r2SCAN+U gives monoclinic AgCoF5 in C2/c, monoclinic a shear modulus of 21 GPa and a Young's modulus of 52 GPa.
r2SCAN+rVV10 predicts that rhombohedral Rb3CaY3Te7 in R3m, rhombohedral has a bulk modulus of 32 GPa.
r2SCAN predicts that the (10-1) surface of monoclinic SnGe in C2/m, monoclinic has a surface energy of 0.86 J/m².
r2SCAN+rVV10 gives BiRuTaO7 in P21 a theoretical least direct gap of 0.35 eV.
r2SCAN gives tetragonal BaBe5P4 in I-4, tetragonal a volume of 15.3 Å³ per atom.
r2SCAN+rVV10 predicts that monoclinic GeIrF8 in C2, monoclinic has an energy of formation of -2.07 eV per atom.
r2SCAN+rVV10 predicts that Ge2VS7 in C2/m has a largest atomic moment of 0.90 μB, a magnetisation of 0.00 T and a lead of parallel spins over the best other order of -129.2 meV per magnetic atom.
r2SCAN gives orthorhombic VPd5 in Cmmm, orthorhombic a net moment of 0.00 μB per atom.
r2SCAN predicts that NiAs-type chromium(II) selenide has a bulk modulus of 85 GPa.
r2SCANh gives Sr3Ga4O6S3 in P312 a theoretical least direct gap of 3.89 eV, a theoretical band gap with spin-orbit coupling of 3.71 eV, a density of 4.10 g/cm³ and an energy above competing phases of 49 meV/atom.
r2SCAN+rVV10 gives YRhSe3 in C2/m (no spin) a density of 6.49 g/cm³ and a cohesive energy of 4.95 eV/atom.
r2SCAN+U predicts that rhodochrosite (MnCO3) in R-3c has a shear modulus of 47 GPa and a Young's modulus of 124 GPa.